{"compound": "amorphous HfO2 with 6.7×10¹⁴ OH/cm²", "system": "reaction [CH3S]* + HfCl4 → Cl* + [CH3S]HfCl3 at a full inhibitor layer of methanethiol (bound by MeSH + OH* → CH3S* + H2O; 3.3 per nm²), less one molecule per cell,, lateral cell area: 1.19 nm²", "method": "r2SCAN+rVV10", "remark": "not checked against measurements; one patch of a glass that a learned potential made", "reaction energy from the separated reactants to the separated products [eV]": 0.07}
{"compound": "α-cristobalite SiO2(101) with 4.9 single silanols per nm²", "system": "reaction O-H* + Ru(tmm)(CO)3 → O-Ru(CO)3(tmm·H)* (Ru(tmm)(CO)3 = tricarbonyl(trimethylenemethane)ruthenium), 1.63 nm² cell", "method": "ωB97M-V//r2SCAN+rVV10", "remark": "not checked against measurements", "E(adsorbed products) − E(separated reactants) [eV]": -0.75}